formula  symmetry  method  remark  result
LaNiO4  P-1  HISS  -  volume 12.8 Å³/atom
InBPSb  No. 160  vdW-DF3-opt1  -  formation energy 0.13 eV/atom
ZrRuAl  No. 63  GGA-PBEsol  -  formation energy -0.62 eV/atom
InAl₂As₂Bi  No. 6  DFT-LDA  without LO-TO splitting  highest zone-center phonon frequency 351 cm-1